DFT results

According to DFT (LDA), Os₄Ru₃Mo (P6̄m2) has a TDDFT reflectance at 58.4 nm of 38.7 %, a TDDFT reflectance at 30.4 nm of 1.35 %, an attenuation length at a wavelength of 58.4 nm from time-dependent DFT of 3.8 nm and an attenuation length at a wavelength of 30.4 nm from time-dependent DFT of 14.8 nm.

According to DFT-r2SCAN, W4Re3Ir (Im-3m) has a TDDFT reflectance at 58.4 nm of 42.6 %, a TDDFT reflectance at 30.4 nm of 0.58 %, an attenuation length at a wavelength of 58.4 nm from time-dependent DFT of 4.3 nm and an attenuation length at a wavelength of 30.4 nm from time-dependent DFT of 15.9 nm.

According to DFT-r2SCAN, Os₇Tc₂C (P6̄m2) has a TDDFT reflectance at 58.4 nm of 41.8 %, a TDDFT reflectance at 30.4 nm of 1.16 %, an attenuation length at a wavelength of 58.4 nm from time-dependent DFT of 3.6 nm and an attenuation length at a wavelength of 30.4 nm from time-dependent DFT of 20.5 nm.

At the DFT-r2SCAN level, ThLi₂S₃ (C2/m) shows a TDDFT reflectance at 58.4 nm of 5.1 %, a TDDFT reflectance at 30.4 nm of 0.38 %, an attenuation length at a wavelength of 58.4 nm from time-dependent DFT of 16.5 nm and an attenuation length at a wavelength of 30.4 nm from time-dependent DFT of 64.4 nm.

At the DFT (LDA) level, Re8RuOs (Amm2) shows a TDDFT reflectance at 58.4 nm of 45.2 %, a TDDFT reflectance at 30.4 nm of 0.21 %, an attenuation length at a wavelength of 58.4 nm from time-dependent DFT of 4.0 nm and an attenuation length at a wavelength of 30.4 nm from time-dependent DFT of 30.6 nm.

According to DFT-r2SCAN, OsRuRe₆ (P6̄m2) has a TDDFT reflectance at 58.4 nm of 48.2 %, a TDDFT reflectance at 30.4 nm of 0.44 %, an attenuation length at a wavelength of 58.4 nm from time-dependent DFT of 3.8 nm and an attenuation length at a wavelength of 30.4 nm from time-dependent DFT of 32.9 nm.

At the DFT-r2SCAN level, tetragonal LiBO₂ shows a TDDFT reflectance at 58.4 nm of 17.4 %, a TDDFT reflectance at 30.4 nm of 1.51 %, an attenuation length at a wavelength of 58.4 nm from time-dependent DFT of 5.3 nm and an attenuation length at a wavelength of 30.4 nm from time-dependent DFT of 18.8 nm.

At the DFT-r2SCAN level, OsRuRe₂ (P6̄m2) shows a TDDFT reflectance at 58.4 nm of 44.8 %, a TDDFT reflectance at 30.4 nm of 0.65 %, an attenuation length at a wavelength of 58.4 nm from time-dependent DFT of 3.8 nm and an attenuation length at a wavelength of 30.4 nm from time-dependent DFT of 26.3 nm.